AgInSn (I4mm, no. 107) / PBEsol+SOC (remark: doubtful) / N(E) within ~0.2 eV of EF 0.515 states/eV per atom / average electron speed at the Fermi level 9.440 10⁵ m/s
RuPt2Cd (P4/mmm) / LAK / N(E) within ~0.2 eV of EF 0.863 states/eV per atom / average electron speed at the Fermi level 3.531 10⁵ m/s
LaAuZnAl2 (I-4m2, no. 119) / DFT-HSE06 / N(E) within ~0.2 eV of EF 0.328 states/eV per atom / arithmetic mean of the Voigt and Reuss shear moduli 47.08 GPa / E_Hill 119.3 GPa / second-order elastic constant C11 154.3 GPa / second-order elastic constant C12 33.53 GPa / second-order elastic constant C13 63.35 GPa
CoNiIn2 (P4/mmm) / DFT (LDA) / N(E) within ~0.2 eV of EF 0.589 states/eV per atom / average electron speed at the Fermi level 4.441 10⁵ m/s / spin polarization P close to the Fermi level -10.77 % / largest single-site spin moment (m_max) 0.673 μ_B
NiSe2 (P-3m1, no. 164) / HSE12s / N(E) within ~0.2 eV of EF 0.357 states/eV per atom / average electron speed at the Fermi level 4.864 10⁵ m/s
Au3InSb2 (I4/mmm, no. 139), +5.4% shear strain between [100] and [001] / rev-vdW-DF2 / N(E) within ~0.2 eV of EF 0.461 states/eV per atom / energy difference ΔE with respect to the unstrained lattice 0.748 meV/atom / stress in shear 0.212 GPa
MgYAlGe2 (P3m1) / DFT-HSE06 / N(E) within ~0.2 eV of EF 0.105 states/eV per atom
SrAg2GaSn (Imm2, no. 44) / DFT-PBEsol / N(E) within ~0.2 eV of EF 0.485 states/eV per atom / arithmetic mean of the Voigt and Reuss shear moduli 23.95 GPa / E_Hill 63.70 GPa / isotropic Poisson ratio (VRH) 0.330 / polycrystalline longitudinal sound velocity 3.625 km s⁻¹ / transverse sound velocity vt of the polycrystalline aggregate 1.825 km s⁻¹